Simulation summary

| formula | space group | system | method | remark | result |
|---|---|---|---|---|---|
| peracetic acid (PAA) oxidation of the Si–Si bond of the Si model cluster Si(SiH₃)₂(OH)–SiH₃ in aqueous solution | - | 3 further explicit waters, etchant at 1 mol/L, multistep oxidation | ωB97M-V/C-PCM//B3LYP-D4 | this method missed its lab check | free energy of the pre-reaction complex with respect to the isolated reactants at 25 °C 27.8 kJ mol⁻¹; relative Gibbs energy of TS1 (Si-O formation, 25 °C, separated reactants taken as zero) 90.3 kJ mol⁻¹; ΔG(separated reactants → intermediate adduct) at 25 °C 86.0 kJ mol⁻¹; relative Gibbs energy of TS2 at 25 °C (forming Si–O, breaking Si–Si and O–O, separated reactants = 0) 94.8 kJ mol⁻¹; free energy of the product complex with respect to the isolated reactants at 25 °C -506.3 kJ mol⁻¹ |
| the reaction CHNH2* → CHNH* + H* on Si-terminated CoSi2(111) | - | - | r2SCAN+rVV10//rev-vdW-DF2 | the same calculation in rev-vdW-DF2 missed its lab check | activation energy (E_a) relative to the adsorbed reactant state 1.04 eV |
| NiSi | Pnma | Hf_{Ni} | DFT (PBEsol) | not checked against measurements | relative formation energy of Hf (most stable site = 0) under extreme Ni-rich conditions, at which a native defect forms at no energy cost 2.78 eV; relative formation energy of Hf (most stable site = 0) under extreme Si-rich conditions, at which a native defect forms at no energy cost 0.00 eV; defect formation energy relative to the lowest-energy Hf site, with chemical potentials halfway between their extremes 0.72 eV |
| iron atom replacing tungsten in a free-standing 2H-WS₂ monolayer | - | - | dielectric-dependent range-separated hybrid r2SCAN | such values missed their lab check | E(2-/-) - E_VBM 2.81 eV; E_CBM - E(2-/-) 0.12 eV; vacuum-aligned ε(-1/-2) -3.62 eV |
| a-InGaZnO (In:Ga:Zn = 1:3:2) | - | Zn atom (bonded to 5 O; to 4 O without the defect; 3.91 Å from the defect) at an O vacancy (charge 0; the missing O was bonded to 1 In, 1 Ga and 1 Zn; nearest metals Zn at 1.5 Å, Ga at 1.6 Å, In at 2.5 Å, Ga at 3.1 Å and Ga at 3.1 Å) | r2SCAN meta-GGA | not checked against measurements; a learned potential made the glass; with the core hole its sign may differ | initial-state Zn 1s core-level shift (CLS) from the mean Zn binding energy in the defect-free film -0.33 eV; ΔE_B(Zn 1s, initial state) with respect to the same site in the defect-free cell -0.04 eV |
| amorphous Ga-Zn oxide (Ga:Zn = 1:1) | - | O atom (bonded to 3 Ga; 2.42 Å from the defect) at an O vacancy holding two H (charge +2; as one H on metal and a hydroxyl; the missing O was bonded to 2 Ga and 2 Zn; nearest metals Ga at 1.8 Å, Zn at 2.6 Å, Zn at 2.9 Å, Ga at 3.0 Å and Zn at 3.1 Å) | r2SCAN meta-GGA | not checked against measurements; a learned potential made the glass; without the cell's charged background, about 0.2 eV higher per unit of positive charge; with the core hole its sign may differ | initial-state O 1s core-level shift (CLS) from the mean O binding energy in the defect-free film -0.40 eV; ΔE_B(O 1s, initial state) with respect to the same site in the defect-free cell 0.04 eV |
| zircon-type HfO₄Si | - | V_{Si}-V_{O} associate, charge -2, atom: Hf with 8 O at 1.99 to 2.69 Å, 2.6 Å from the defect | HSE06 ΔSCF on r2SCAN geometries | such values missed their lab check, which had only other elements; the frozen core may make Hf's shifts 10 to 20% too large | Hf 4f core-electron binding energy shift (ΔCEBE) relative to the pristine lattice -1.60 eV |
| gaseous SiFClBr2 | - | name: dibromochlorofluorosilane | r2SCAN-D4//ωB97X-D3(BJ) | this method's mean absolute error is over its lab check's limit | vertical IE 10.62 eV |